| crystal | space group | case | functional | EA [eV] |
|---|---|---|---|---|
| AgHgIS(010) | P212121, #19 | 3.8 Å film | HSE06 | 3.23 |